| crystal | symmetry | case | functional | E_vac − E_CBM [eV] | experimental value |
|---|---|---|---|---|---|
| zinc blende gallium phosphide(110) | F-43m | 5.8 Å thick layer | rSCAN | 5.04 | electron affinity 3.45 eV (single crystal, (110) face, cleaved surface, approximate preliminary value, photoemission) |